DFT-PBEsol gives ZnCdGaIn3O8 (R3m) an elastic constant C33 of 232.8 GPa, an elastic constant C44 of 48.90 GPa, a Poisson's ratio (Hill average) of 0.340, a longitudinal speed of sound in a polycrystal of 5.719 km/s, a transverse speed of sound in a polycrystal of 2.816 km/s and an elastic Debye temperature of 403.6 K.
DFT (LDA) predicts that AgCrSeTe (R3m) has an elastic constant C33 of 161.6 GPa and an elastic constant C44 of 20.29 GPa.
AM05 gives molybdenum dinitride (P63/mmc) an elastic constant C33 of 985.3 GPa, an elastic constant C44 of 220.4 GPa, a Poisson's ratio (Hill average) of 0.242, a longitudinal speed of sound in a polycrystal of 9.333 km/s, a transverse speed of sound in a polycrystal of 5.442 km/s and an elastic Debye temperature of 853.5 K.
DFT-PBE gives WSO6 (P4/mmm) an elastic constant C33 of 431.3 GPa and an elastic constant C44 of 84.93 GPa.
DFT-PBEsol gives Ca3ZnO4 (P4/mmm) an elastic constant C33 of 236.7 GPa, an elastic constant C44 of 75.43 GPa, a Poisson's ratio (Hill average) of 0.238, a longitudinal speed of sound in a polycrystal of 7.390 km/s, a transverse speed of sound in a polycrystal of 4.331 km/s and an elastic Debye temperature of 613.6 K.
DFT-PBEsol predicts that Mg5ZnS6 (P4/mmm) has an elastic constant C33 of 154.7 GPa and an elastic constant C44 of 54.15 GPa.
PBE+D3(BJ) gives 1T-hafnium diselenide (P-3m1) an elastic constant C33 of 47.72 GPa and an elastic constant C44 of 14.72 GPa.
DFT (LDA) gives γ-gallium(II) selenide (R3m) an elastic constant C33 of 28.79 GPa and an elastic constant C44 of 9.24 GPa.
DFT (r2SCAN) predicts that LaYAl2O6 (P4/mmm) has an elastic constant C33 of 379.8 GPa, an elastic constant C44 of 164.2 GPa, a Poisson's ratio (Hill average) of 0.224, a longitudinal speed of sound in a polycrystal of 8.268 km/s, a transverse speed of sound in a polycrystal of 4.932 km/s and an elastic Debye temperature of 744.0 K.
rVV10 gives W3MoTe8 (P-6m2) an elastic constant C33 of 50.61 GPa and an elastic constant C44 of 16.97 GPa.
DFT (LDA) gives Ag2YInS4 (I-4) an elastic constant C33 of 87.22 GPa, an elastic constant C44 of 10.58 GPa, a Poisson's ratio (Hill average) of 0.436, a longitudinal speed of sound in a polycrystal of 4.087 km/s, a transverse speed of sound in a polycrystal of 1.375 km/s and an elastic Debye temperature of 161.5 K.
PBE+D3(BJ) predicts that TiSSe (P3m1) has an elastic constant C33 of 49.68 GPa and an elastic constant C44 of 10.00 GPa.
DFT-PBE predicts that NaLiLa2Se4 (P4/mmm) has an elastic constant C33 of 150.1 GPa, an elastic constant C44 of 16.55 GPa and a hole mass (harmonic mean over directions) of 0.855 m_e.
DFT (r2SCAN) gives Ta2NbC3 (P-3m1) an elastic constant C33 of 580.5 GPa, an elastic constant C44 of 257.2 GPa, a Poisson's ratio (Hill average) of 0.221, a longitudinal speed of sound in a polycrystal of 7.196 km/s, a transverse speed of sound in a polycrystal of 4.308 km/s and an elastic Debye temperature of 635.1 K.
DFT (LDA) predicts that GeGa2Te4 (R-3m) has an elastic constant C33 of 40.01 GPa and an elastic constant C44 of 6.84 GPa.
PBE+D3(BJ) predicts that MoSSe (P-3m1) has an elastic constant C33 of 48.84 GPa, an elastic constant C44 of 12.55 GPa and a Poisson's ratio (Hill average) of 0.251.
DFT-PBE predicts that CaSnO2S (P4/mmm) (in the unit cell of CaTiO2S) has an elastic constant C33 of 234.4 GPa, an elastic constant C44 of 34.66 GPa, a Poisson's ratio (Hill average) of 0.315, a longitudinal speed of sound in a polycrystal of 7.411 km/s, a transverse speed of sound in a polycrystal of 3.849 km/s and an elastic Debye temperature of 519.8 K.
DFT-PBEsol predicts that InAlN2 (P4/mmm) has an elastic constant C33 of 338.7 GPa and an elastic constant C44 of 174.8 GPa.
r2SCAN+rVV10 predicts that 3R-silver indium oxide has an elastic constant C33 of 333.0 GPa, an elastic constant C44 of 7.47 GPa and a Poisson's ratio (Hill average) of 0.396.
PBE+D3(BJ) gives WTaS4 (P-3m1) an elastic constant C33 of 69.44 GPa and an elastic constant C44 of 13.17 GPa.
PBE+D3(BJ) gives Sn2S3Se (P3m1) an elastic constant C33 of 31.50 GPa, an elastic constant C44 of 11.48 GPa and a Poisson's ratio (Hill average) of 0.241.
DFT (r2SCAN) predicts that KNaSe (P4/nmm) has an elastic constant C33 of 38.67 GPa, an elastic constant C44 of 10.14 GPa, a Poisson's ratio (Hill average) of 0.277, a longitudinal speed of sound in a polycrystal of 3.808 km/s, a transverse speed of sound in a polycrystal of 2.114 km/s and an elastic Debye temperature of 222.1 K.
DFT-PBE gives V2Al (P42/mnm) an elastic constant C33 of 271.5 GPa and an elastic constant C44 of 77.83 GPa.
AM05 gives rhombohedral aluminium fluoride an elastic constant C33 of 159.8 GPa.